We ran LDA on the (110) surface plane of AuCdSb (F4̄3m) (4.7 Å thick) and found that its WF is 4.30 eV.
We ran GGA-PBE on FeCo₂Se₄ (C2/m) and found that its minimum interatomic distance is 2.347 Å.
When Cd6ZnHgSe8 (P1) is calculated with PBE+D3(BJ), the harmonic average of the effective mass of holes over crystal directions is 0.145 m₀.
We ran GGA-PBEsol on a thin film exposing the (0001) face of Ag (t ≈ 7 Å, outermost Ag atoms replaced with Ni) and found that its WF is 4.48 eV.
We ran GGA-PBEsol on the (112̄0) surface plane of TaInS₂ (P6̄m2) (4.9 Å thick) and found that its D(E) averaged from about 0.2 eV below to about 0.2 eV above E_F is 0.481 states/eV per atom.
When a neutral Cu interstitial in Sb2Te3 (R-3m) (35-atom cell) is calculated with PBE+D3(BJ), the largest displacement magnitude among host-lattice atoms is 0.156 Å.
Measurements on Al0.25Ga0.25In0.5P (alloy, F-43m) find a band gap of 2.25 eV (disordered alloy, at direct-indirect crossover composition). We ran HSE on AlIn₂GaP₄ (P4̄2m) and found that its calculated band gap is 2.07 eV.
When a substitutional S impurity at the As site in Ga₃NPAs (Cm) (25% S-doped) is calculated with TPSS, the D(E) averaged from about 0.4 eV below to about 0.4 eV above E_F is 0.098 states/eV per atom.
Experiment gives ZrO2 (phase not stated) an electron affinity of 2.5 eV. When the (101) surface of ZrO2 (P42/nmc) (5.9 Å film) is calculated with GGA-PBEsol, the conduction band minimum below the vacuum level is 3.04 eV.
We ran rigid-ion Morse (force field) on the (101̄0) surface plane of MgNi₂O₃ (P3̄m1) (7.7 Å thick) and found that its surface energy γ is 2.91 J m-2.
When a neutral K vacancy (7-fold site) in K₂PO₃F (Pnma) (28-site supercell) is calculated with AM05, the net spin magnetization integrated over the cell is 1 μB and the largest atomic spin magnetic moment is 0.110 μB.
As measured, VO2 (P21/c) has a work function of 4.81 eV. When the (100) surface of rutile VO2 (P42/mnm) (6.9 Å film) is calculated with LDA (remark: doubtful), the WF is 5.90 eV.